## Be4KSb3 (P4/mmm, No. 123)
DFT-PBEsol results
bulk modulus: 35 GPa

## CaSr3K2Rb2P4 (Fmm2, No. 42)
DFT-PBEsol results
bulk modulus: 21 GPa

## W2TiCN2 (Amm2, No. 38)
DFT-PBEsol results
bulk modulus: 355 GPa

## Bi2Mn2Eu (P-3m1, No. 164)
DFT (r2SCAN) results
remark: not the ground state
bulk modulus: 39 GPa

## Ge2Sn2TeSSe2 (Cm, No. 8)
DFT-PBEsol results
bulk modulus: 28 GPa

## AlKSe2 (C2, No. 5)
PET-MAD-S 1.6 (machine-learned potential) results
bulk modulus: 15 GPa

## SrCaGa2 (Amm2)
DFT-PBEsol results
bulk modulus: 34 GPa

## RuV2 (I4/mmm, No. 139)
PET-OMAD-S (machine-learned potential) results
bulk modulus: 231 GPa

## IrVHf2O8 (Cmm2, No. 35)
DFT-PBEsol results
bulk modulus: 238 GPa

## C54 Al2Ru
DFT (r2SCAN) results
bulk modulus: 186 GPa

## IrLiK2Cl6 (I4/m, No. 87)
HSE12s results
bulk modulus: 26 GPa

## YNa2AgCl6 (R3, No. 146)
DFT (r2SCAN) results
bulk modulus: 28 GPa

## Cu2Al7 (P-31m)
EAM (force field) results
bulk modulus: 97 GPa

## Ca4Zn (I4/mmm)
DFT (r2SCAN) results
bulk modulus: 22 GPa

## InAlPBi (Pmc21, No. 26)
DFT-PBEsol results
bulk modulus: 54 GPa

## PtW (Pmma, No. 51)
DFT-PBEsol results
bulk modulus: 328 GPa